First-principles data

Formula  Symmetry  Case  Theory  Remark  Result  measured
HfZrN2S  Cm  -  GGA-PBEsol  -  calculated VBM–CBM gap 0.9 eV  -
SnSi2Ge2  Cm  -  DFT-LDA  doubtful: it includes the strain energy of another functional's geometry  mixing enthalpy with respect to C2/m SnGe4 and C2/m SnSi4 13.43 meV per atom  -
SnPtSe4  C2/m  -  r2SCAN+rVV10  -  enthalpy of formation -0.5 eV per atom  -
WMoSi4 (110)  P4/mmm  9.1 Å thick film  GGA-PBE  -  mean nearest-neighbour distance 2.545 Å; height difference between the highest and lowest nuclei in the film 6.956 Å; minimum interatomic distance 2.516 Å  -
Al3GaAs4  Pm-3m  -  SCAN  -  enthalpy of formation -0.2 eV per atom  -
YSc2InN4  I-4m2  silicon replacing nitrogen (next to 2 In, 3 Sc and 1 Y), site fraction 1/16  GGA-PBE  -  calculated HOMO-LUMO energy gap ΔE_HL 0.000 eV  -
L12 LaPb3  Pm-3m  -  PBE+D3(BJ)  doubtful: it includes the strain energy of another functional's geometry  enthalpy of formation -0.5 eV per atom  formation enthalpy = -49.18 kcal/mol (AuCu3 type, 298 K, DTA)
hexagonal Rb3As (0001)  -  5.4 Å thick film  r²SCAN  -  valence band maximum below the vacuum level 1.9 eV  -